| formula | space group | case | functional | remark | result |
|---|---|---|---|---|---|
| Ni₃Si | Pm3̄m, No. 221 | O at an interstitial site (Oᵢ), energetically preferred site, O with 1 Si and 3 Ni neighbors, referenced to O₂ gas | r2SCAN meta-GGA | not checked against measurements | solution energy (without zero-point energy) 1.00 eV; solution energy (with zero-point energy) 1.06 eV |
| Na atom dissolved interstitially in amorphous Ti₄₂Si₈N₅₀ | - | inserted into the largest voids, then relaxed, average over sites | r2SCAN meta-GGA | not checked against measurements; a learned potential made the glass | solution energy (against bulk Na) -0.28 eV |
| hydrogenated amorphous silicon carbide (SiC:H) with 42% H (modelled as Si40C44H60) | - | one NO molecule, at one cell's lowest site, centred 2.39 Å from the nearest atom of the undisturbed glass, closest contact O to H 2.42 Å | PBE0-D3(BJ) on r2SCAN+rVV10 geometries | not checked against measurements; the glass is a bond-switching model; the search can miss sites where the gas takes an electron or reacts | solution energy (from the free gas, negative if bound) -0.10 eV |
| Ti₅Si₃ | P6₃/mcm, No. 193 | Li replacing Ti (LiTi), lowest-energy inequivalent site, rich limits bounded by the elemental phases or spontaneous vacancy formation, competing compounds not considered | r2SCAN meta-GGA | not checked against measurements | solution energy (Ti-rich, Li from bulk Li) 1.54 eV; solution energy (Si-rich, Li from bulk Li) 0.23 eV |
| NiSi | Pnma | interstitial Ge | r2SCAN meta-GGA | not checked against measurements; it pushes an atom of Si off its site | solution energy (against bulk Ge) 3.53 eV |
| Ga atom dissolved interstitially in amorphous Al₂O₃ | - | for q = 0, averaged over cells with only the lowest-energy site of each counted | r2SCAN meta-GGA | not checked against measurements; a learned potential made the glass; charge or spin leaves the guest in some cells | solution energy (against bulk Ga) 2.49 eV; solution energy (against a free Ga atom) -0.35 eV |
| an extra Pd atom in amorphous Ta2N | - | relaxed from the largest voids, mean over sites | PBEsol on r2SCAN geometries | not checked against measurements; a learned potential made the glass; the glass settled further at some sites | solution energy (against bulk Pd) -0.67 eV |
| Al atom dissolved interstitially in amorphous CaMgSi₂O₆ | - | charge state q = +2, electron chemical potential at midgap, average over the cells' most stable sites | r2SCAN+rVV10 on r2SCAN geometries | not checked against measurements; a learned potential made the glass; charge or spin leaves the guest in some cells | solution energy (against bulk Al) -1.02 eV; solution energy (against a free Al atom) -4.76 eV |
| V₂N | P3̄1m, No. 162 | Al replacing vanadium (Al_V), rich limits from the elemental reference phases or the onset of spontaneous vacancy formation, neglecting secondary compound phases | PBEsol on r2SCAN geometries | not checked against measurements | solution energy (V-rich, Al from bulk Al) 1.28 eV; solution energy (N-rich, Al from bulk Al) -0.40 eV |
| AlN in non-crystalline form | - | one Ne atom, lowest-energy solute site in one amorphous cell, centred 2.05 Å from the nearest atom of the solute-free host, minimum solute–host separation r(Ne–N) = 2.55 Å | r2SCAN+rVV10 | not checked against measurements; a learned potential made the glass; bonds of the glass change | solution energy (from the free gas, negative if bound) 0.62 eV; zero-point correction to the solution energy 0.04 eV |
| TaC | Fm-3m | N trapped at a vacancy of C, N next to 6 Ta, including the vacancy's formation, N taken from NH3 with release of H2, removed C referred to the pure element | r2SCAN meta-GGA | not checked against measurements | solution energy (without zero-point energy) 0.21 eV; solution energy (with zero-point energy) -0.23 eV |
| an extra Zn atom in amorphous SiO2 with one OH group to six Si | - | charge 0, mean over cells' lowest sites | r2SCAN meta-GGA | not checked against measurements; the glass is a bond-switching model | solution energy (against bulk Zn) 0.54 eV; solution energy (against a free Zn atom) -0.94 eV |
| Pb atom dissolved interstitially in amorphous Al₂O₃ | - | for q = 0, averaged over cells with only the lowest-energy site of each counted | HSE06 on r2SCAN geometries | not checked against measurements; a learned potential made the glass; charge or spin leaves the guest in some cells | solution energy (against a free Pb atom) 0.71 eV |
| extra Zn atom in low-density amorphous SiO₂ | - | charge state q = +2, electron chemical potential at midgap, average over the cells' most stable sites | r2SCAN+rVV10 on r2SCAN geometries | not checked against measurements; the glass is a bond-switching model | solution energy (against bulk Zn) 3.11 eV; solution energy (against a free Zn atom) 1.42 eV |
| Rh | Fm3̄m, No. 225 | He at an interstitial site (Heᵢ), most favorable site, He coordination: 6 Rh, reference state: He(g) | r2SCAN meta-GGA | not checked against measurements | solution energy (without zero-point energy) 5.10 eV; solution energy (with zero-point energy) 5.19 eV |
| SiO₂ (amorphous, Si:OH = 6:1, model formula Si₃₆O₇₅H₆) | - | one H2 molecule, lowest-energy solute site in one amorphous cell, centred 3.18 Å from the nearest atom of the solute-free host, minimum solute–host separation r(H–O) = 2.96 Å | r2SCAN on r2SCAN+rVV10 geometries | not checked against measurements; the glass is a bond-switching model | solution energy (from the free gas, negative if bound) -0.06 eV |